Simulation summary

We ran LAK on r²SCAN geometries on a Zn atom (neighbours O at 1.91, 1.93 and 1.95 Å; nearest metal In at 2.92 Å; 2.03 Å from the defect) at an O vacancy (charge +1; the missing O was bonded to 1 In and 3 Zn; nearest metals Zn at 2.0 Å, In at 2.1 Å, Zn at 2.2 Å, Zn at 2.5 Å and Zn at 3.4 Å) in am-InGaZnO4 (remark: not checked against measurements; a learned potential made the glass; it may ionize in a larger cell; the isotropic part lacks core polarization; this form is never the stable one in HSE06) and found that its isotropic ⁶⁷Zn hyperfine coupling is 41.6 MHz, its principal ⁶⁷Zn hyperfine value (smallest in size) is 38.0 MHz, its principal ⁶⁷Zn hyperfine value (middle in size) is 40.1 MHz and its principal ⁶⁷Zn hyperfine value (largest in size) is 46.6 MHz.
When a Zn atom (neighbours O at 1.95, 2.04, 2.10 and 2.28 Å; nearest metal Zn at 2.78 Å; 1.68 Å from the defect) at an O vacancy (charge +1; the missing O was bonded to 1 Ga and 3 Zn; nearest metals Zn at 1.7 Å, Zn at 1.7 Å, Zn at 2.5 Å, Ga at 2.8 Å and Zn at 3.1 Å) in a-InGaZnO (In:Ga:Zn = 1:3:6) is calculated with HSE06 on r²SCAN geometries (remark: not checked against measurements; a learned potential made the glass; the isotropic part lacks core polarization; this form is never the stable one in HSE06), the isotropic ⁶⁷Zn hyperfine coupling is 221 MHz, the principal ⁶⁷Zn hyperfine value (smallest in size) is 211 MHz, the principal ⁶⁷Zn hyperfine value (middle in size) is 214 MHz and the principal ⁶⁷Zn hyperfine value (largest in size) is 237 MHz.
We ran HSE06 on r²SCAN geometries on a Zn atom (neighbours O at 1.92, 1.99 and 2.04 Å; nearest metal Ga at 2.54 Å; 1.7 Å from the defect) at an O vacancy holding one H (charge 0; as H on metal; the missing O was bonded to 1 Ga and 2 Zn; nearest metals Ga at 1.6 Å, Zn at 1.7 Å, Zn at 2.3 Å, Ga at 3.2 Å and Ga at 3.4 Å) in amorphous Ga-Zn oxide (Ga:Zn = 1:1) (remark: not checked against measurements; a learned potential made the glass; the isotropic part lacks core polarization; this form is never the stable one in HSE06) and found that its isotropic ⁶⁷Zn hyperfine coupling is 367 MHz, its principal ⁶⁷Zn hyperfine value (smallest in size) is 353 MHz, its principal ⁶⁷Zn hyperfine value (middle in size) is 355 MHz and its principal ⁶⁷Zn hyperfine value (largest in size) is 393 MHz.
We ran HSE06 on r²SCAN geometries on a Zn atom (neighbours O at 1.91, 1.94, 1.97 and 2.02 Å; nearest metal Zn at 2.97 Å; 3.43 Å from the defect) at an O vacancy (charge +1; the missing O was bonded to 2 Ga and 1 Zn; nearest metals Ga at 1.6 Å, Zn at 1.8 Å, Ga at 2.1 Å, Zn at 3.4 Å and Zn at 3.4 Å) in amorphous Ga-Zn mixed oxide with a molar Ga-to-Zn ratio of 1:5 (remark: not checked against measurements; a learned potential made the glass; the isotropic part lacks core polarization; this form is never the stable one in HSE06) and found that its isotropic ⁶⁷Zn hyperfine coupling is -8.6 MHz, its principal ⁶⁷Zn hyperfine value (smallest in size) is -8.4 MHz, its principal ⁶⁷Zn hyperfine value (middle in size) is -8.5 MHz and its principal ⁶⁷Zn hyperfine value (largest in size) is -8.9 MHz.
We ran LAK on r²SCAN geometries on a Zn atom (neighbours O at 1.91, 2.00 and 2.04 Å; nearest metal In at 3.05 Å; 1.99 Å from the defect) at an O vacancy (charge +1; the missing O was bonded to 1 In and 2 Zn; nearest metals In at 2.0 Å, Zn at 2.0 Å, Zn at 2.5 Å, In at 3.4 Å and In at 3.4 Å) in a-InGaZnO (In:Ga:Zn = 1:3:2) (remark: not checked against measurements; a learned potential made the glass; the isotropic part lacks core polarization; this form is never the stable one in HSE06) and found that its isotropic ⁶⁷Zn hyperfine coupling is 132 MHz, its principal ⁶⁷Zn hyperfine value (smallest in size) is 125 MHz, its principal ⁶⁷Zn hyperfine value (middle in size) is 126 MHz and its principal ⁶⁷Zn hyperfine value (largest in size) is 145 MHz.
We ran HSE06 on r²SCAN geometries on a Zn atom (neighbours O at 1.92, 1.97, 1.99 and 2.03 Å; H at 2.02 Å; nearest metal Zn at 2.94 Å; 2.02 Å from the defect) at interstitial H (charge 0; as H on metal; nearest metals Zn at 1.8 Å, Zn at 2.0 Å, In at 2.4 Å, Zn at 2.6 Å and In at 3.0 Å) in a-InGaZnO (In:Ga:Zn = 1:1:4) (remark: a learned potential made the glass; the structure isn't a minimum in HSE06; the isotropic part lacks core polarization; this form is never the stable one in HSE06) and found that its isotropic ⁶⁷Zn hyperfine coupling is -25.5 MHz, its principal ⁶⁷Zn hyperfine value (smallest in size) is -18.0 MHz, its principal ⁶⁷Zn hyperfine value (middle in size) is -28.4 MHz and its principal ⁶⁷Zn hyperfine value (largest in size) is -30.3 MHz.
When a Zn atom (neighbours O at 1.94, 1.97 and 2.07 Å; H at 1.67 Å; nearest metal Zn at 2.65 Å; 1.67 Å from the defect) at interstitial H (charge 0; as H on metal; nearest metals Zn at 1.7 Å, Zn at 1.7 Å, In at 3.0 Å, Ga at 3.3 Å and Zn at 3.7 Å) in amorphous In-Ga-Zn oxide (In:Ga:Zn = 5:1:6) is calculated with LAK on r²SCAN geometries (remark: a learned potential made the glass; the structure isn't a minimum in HSE06; the isotropic part lacks core polarization; this form is never the stable one in HSE06), the isotropic ⁶⁷Zn hyperfine coupling is 4.5 MHz, the principal ⁶⁷Zn hyperfine value (smallest in size) is 2.9 MHz, the principal ⁶⁷Zn hyperfine value (middle in size) is -10.3 MHz and the principal ⁶⁷Zn hyperfine value (largest in size) is 21.1 MHz.
We ran r2SCAN on a Zn atom (neighbours O at 1.90, 1.97, 2.03 and 2.27 Å; H at 1.85 Å; nearest metal Zn at 2.91 Å; 1.85 Å from the defect) at interstitial H (charge 0; as H on metal; nearest metals Zn at 1.7 Å, Zn at 1.9 Å, Ga at 2.9 Å, Zn at 3.6 Å and Ga at 3.7 Å) in amorphous Ga-Zn mixed oxide with a molar Ga-to-Zn ratio of 1:2 (remark: a learned potential made the glass; the structure isn't a minimum in HSE06; the isotropic part lacks core polarization; this form is never the stable one in HSE06) and found that its isotropic ⁶⁷Zn hyperfine coupling is -38.9 MHz, its principal ⁶⁷Zn hyperfine value (smallest in size) is -27.5 MHz, its principal ⁶⁷Zn hyperfine value (middle in size) is -38.7 MHz and its principal ⁶⁷Zn hyperfine value (largest in size) is -50.5 MHz.